Simulation summary

Crystal  Symmetry  System  Theory  Remark  Result
BaMg  P4/mmm  -  r2SCAN+D4  -  average volume per atom 41.6 Å³ per atom
Mg2Zn3S2Se3  R3m  -  r2SCAN meta-GGA  -  lowest q = 0 optical phonon frequency ν_opt (minus sign if imaginary) 37.84 cm-1; average ε_∞ 5.172; static refractive index n(0) averaged over directions 2.274; refractive index difference n_e − n_o -0.052
hafnium zirconium oxide HfZrO  P3m1  -  r2SCAN meta-GGA  -  unit cell dimension a 3.237 Å; lattice parameter c 5.185 Å; D_calc 10.08 g cm⁻³; nearest-neighbor distance averaged over all atoms 2.309 Å
magnesium niobium nitride Mg3NbN3  Cmcm  -  PBEsol+DMFT  -  largest local d moment surviving at long times in the paramagnet 0.000 Bohr magnetons; max. d-shell μ_inst 1.525 Bohr magnetons
HfTiTaPd intermetallic  P4mm  -  DFT (PBEsol)  -  lowest q = 0 optical phonon frequency ν_opt (minus sign if imaginary) 112.5 cm-1; ρ_ph(300 K) in the ab plane 21.72 uOhm cm; c-axis ρ_e-ph at room temperature 43.94 uOhm cm; electron-phonon coupling constant λ 0.603; mean free path of electrons at room temperature 3.672 nm
lutetium copper oxide LuCuO2  P63/mmc  under biaxial strain of -1% in the (10-10) plane  optB88-vdW  -  average volume per atom 14.7 Å³ per atom
ordered Zn0.5Mg0.5O  Pmmn  -  DFT-LDA  -  average ε_∞ 4.061; static refractive index n(0) averaged over directions 2.015
lutetium cobalt hydride LuCoH6  R-3m  -  r2SCAN meta-GGA  without LO-TO splitting  maximum zone-center phonon frequency (no LO-TO splitting) 2080 cm-1
Tl2PdCl3Br  Amm2  uniaxial ε_[001] = +1.6%, ε_⊥ = 0  r2SCAN meta-GGA  without LO-TO splitting  maximum zone-center phonon frequency (no LO-TO splitting) 312 cm-1
Rb2HSeI  P21/m  -  HSE06 hybrid DFT  -  theoretical direct gap E_g,dir 4.014 eV
RuIrNiAl3 intermetallic  P3m1  -  optPBE-vdW  -  DOS near E_F (about ±0.2 eV) 0.477 states/eV per atom
TaRu3  Pm-3m  -  r2SCAN+SOC  -  DOS near E_F (about ±0.2 eV) 1.055 states/eV per atom; ⟨v_F⟩ 4.988 10⁵ m/s